First-principles data

When eta-Ni3Ti [P6_3/mmc] is calculated with r²SCAN+D3, the ΔHf is -0.48 eV/atom. As measured, it has a formation enthalpy of -140 kJ/mol, or -0.36 eV/atom (DO24).
We ran r²SCAN+D4 on rock-salt lanthanum monosulfide and found that its bulk elastic modulus is 87 GPa. Experimentally, LaS (Fm-3m) has a bulk modulus of 89 GPa.